First-principles data

According to PBEsol (partly with r2SCAN force constants) + T-matrix and Boltzmann transport, interstitial Si in alpha-Ga2O3 in R-3c (charge +4, no free-carrier scattering, averaged over directions) (remark: the same calculation in r2SCAN missed its lab check on dopants that give free carriers; the defect's scattering is probably a little low) has a concentration of defects at which the phonon thermal conductivity at 300 K falls by 10% of 2.3e+19 cm^-3 and a concentration of defects at which the phonon thermal conductivity at 300 K falls by 50% of 3.8e+20 cm^-3.